{"compound": "LiBaP", "space_group": "P63/mmc, No. 194", "system": "(11-20) surface, t_film = 6.7 Å", "method": "HSE06 hybrid DFT", "electron affinity [eV]": 2.5}
{"compound": "AcHO2", "space_group": "P21", "system": "(100) surface, 4.2 Å film", "method": "r2SCAN meta-GGA", "surface energy [J/m²]": 0.6}
{"compound": "Ba2UMnS6", "space_group": "Fm-3m, No. 225", "method": "HSE06 hybrid DFT", "remark": "doubtful: it includes the strain energy of another functional's geometry", "energy of formation [eV per atom]": -1.7}
{"compound": "A15 Ti3Ir", "system": "Re_Ir center, 1 out of 8", "method": "HSE06 hybrid DFT", "density of states within about 0.4 eV of the Fermi level [states/eV per atom]": 0.914}
{"compound": "ScRu3Sn2", "space_group": "P-3m1, No. 164", "method": "HSE06 hybrid DFT", "theoretical band gap [eV]": 0.0}
{"compound": "Mg2YPd4Al", "space_group": "R-3m, No. 166", "method": "PET-OMAD-S (machine-learned potential)", "shear modulus (Hill average) [GPa]": 29.77, "Young's modulus (Hill average) [GPa]": 81.31, "elastic constant C11 [GPa]": 165.1, "elastic constant C12 [GPa]": 81.56, "elastic constant C13 [GPa]": 78.11, "elastic constant C33 [GPa]": 118.0}
{"compound": "NiGaO3", "system": "(001) slab, ~9 Å thick ({0001} of the parent hexagonal lattice), outermost Ga replaced by In", "method": "SCAN+rVV10", "largest spin moment on one atom [μB]": 1.533}
{"compound": "LaCu2InO4", "space_group": "P-3m1, No. 164", "system": "(11-20) surface, t_film = 7.2 Å", "method": "HSE12s+SOC", "remark": "doubtful: it includes the strain energy of another functional's geometry", "surface energy [J/m²]": 0.5}
{"compound": "Nb2Se", "space_group": "C2/m, No. 12", "system": "(100) surface, t_film = 13.9 Å", "method": "MACE-MPA-0 (machine-learned potential)", "surface energy [J/m²]": 1.0}
{"compound": "InGa7Sb8", "space_group": "Pmm2", "system": "neutral Ga-on-Sb antisite (site 2 of 6), 32-atom cell, from the pure elements", "method": "optB88-vdW", "remark": "doubtful: it includes the strain energy of another functional's geometry", "defect formation energy [eV]": 0.6}
{"compound": "IrGeP", "space_group": "Pmn21, No. 31", "system": "v_Ge^{0} center, 24-atom supercell, referenced to the pure elements", "method": "DFT-LDA", "remark": "doubtful: it includes the strain energy of another functional's geometry", "defect formation energy [eV]": 3.0}
{"compound": "Pb4S3Se", "space_group": "P-1", "method": "r2SCAN meta-GGA", "lattice constant a [Å]": 4.261, "lattice constant b [Å]": 7.374, "lattice constant c [Å]": 7.381}
{"compound": "HfTi4C5", "space_group": "R-3m", "system": "neutral C vacancy (site 1 of 3), 40-atom cell", "method": "HSE06 hybrid DFT", "density of states within about 0.4 eV of the Fermi level [states/eV per atom]": 0.134}
{"compound": "La2Sc2Ge2N", "space_group": "I4/mmm, No. 139", "system": "v_Sc^{0} center, 35-atom supercell, referenced to the pure elements", "method": "r2SCAN+SOC", "remark": "doubtful: it includes the strain energy of another functional's geometry", "defect formation energy [eV]": 2.6}
{"compound": "Ir3Co", "space_group": "P-6m2, No. 187", "method": "r2SCAN meta-GGA", "lattice constant a [Å]": 2.699, "lattice constant c [Å]": 8.594}
{"compound": "PtV2Te6", "system": "Va_Te^{0} center (next to 1 Pt and 2 V) in a sheet, supercell of 27 atoms", "method": "HSE06 hybrid DFT", "work function [eV]": 5.2}
{"compound": "Y2RhAl8", "space_group": "P4/mmm", "system": "Zn substituting for Al (site 3 of 3), 12.5% Zn", "method": "DFT (PBEsol)", "density of states within about 0.4 eV of the Fermi level [states/eV per atom]": 0.296}
{"compound": "Hg2Zn4S3Se3", "space_group": "P1, No. 1", "system": "Bi_S center (site 2 of 3), 1 out of 6", "method": "r2SCAN+SOC", "remark": "doubtful: it includes the strain energy of another functional's geometry", "substitution energy [eV]": 2.6}
{"compound": "In4SSeTe4", "space_group": "Cm, No. 8", "method": "OFR2", "density of states within about 0.4 eV of the Fermi level [states/eV per atom]": 0.234}
{"compound": "Cu7Zn2", "space_group": "P-62m, No. 189", "system": "(10-10) surface, t_film = 12.0 Å", "method": "r2SCAN meta-GGA", "density of states within about 0.2 eV of the Fermi level [states/eV per atom]": 0.345}
{"compound": "cooperite (platinous sulfide)", "system": "Y_Pt center, 1 out of 16", "method": "r2SCAN-L", "remark": "doubtful: it includes the strain energy of another functional's geometry", "substitution energy [eV]": -2.9}
{"compound": "Sc3As2Te", "space_group": "P63/mmc, No. 194", "system": "Br_Te center, 1 out of 8", "method": "MS-PBEl", "density of states within about 0.4 eV of the Fermi level [states/eV per atom]": 0.303}
{"compound": "indium orthophosphate", "space_group": "I-4, No. 82", "method": "MACE-MPA-0 (machine-learned potential)", "energy of formation [eV per atom]": -2.1}
{"compound": "V5P3", "space_group": "P63/mcm, No. 193", "system": "Va_V^{0} center (15-fold site), supercell of 32 atoms", "method": "OFR2", "density of states within about 0.4 eV of the Fermi level [states/eV per atom]": 0.849}
{"compound": "In3Ga4P2As5", "space_group": "Cm, No. 8", "method": "MACE-MPA-0 (machine-learned potential)", "shear modulus (Hill average) [GPa]": 27.82, "Young's modulus (Hill average) [GPa]": 72.45, "highest zone-centre vibration of the computed cell [cm⁻¹]": 332.8, "Poisson's ratio (Hill average)": 0.302, "Vickers hardness (empirical estimate) [GPa]": 4.201, "longitudinal speed of sound in a polycrystal [km/s]": 4.448}
{"compound": "BaPd2Al5", "space_group": "Immm, No. 71", "method": "DFT (PBEsol)", "bulk modulus [GPa]": 77}
{"compound": "Ta7NbPb", "space_group": "Imm2, No. 44", "method": "HSE06 hybrid DFT", "volume [Å³ per atom]": 19}
{"compound": "ZrCo3Ni3Si6", "space_group": "Cmm2", "method": "LAK", "density of states within about 0.4 eV of the Fermi level [states/eV per atom]": 0.438, "spin polarisation near the Fermi level [%]": -7.00, "largest spin moment on one atom [μB]": 1.174}
{"compound": "Na4GaI5", "space_group": "C2/m, No. 12", "system": "(100) surface, t_film = 13.1 Å", "method": "HSE06 hybrid DFT", "theoretical band gap [eV]": 3.6}
{"compound": "NiPtPd4Tl2", "space_group": "Cmmm, No. 65", "method": "MACE-MPA-0 (machine-learned potential)", "volume [Å³ per atom]": 17}
{"compound": "PuPt2Si2", "space_group": "P4/nmm, No. 129", "method": "DFT (PBEsol)", "remark": "not the ground state", "volume [Å³ per atom]": 17}
{"compound": "ZrTaRu", "system": "(110) slab, ~11 Å thick, outermost Ru replaced by Co", "method": "DFT-LDA", "work function [eV]": 3.5}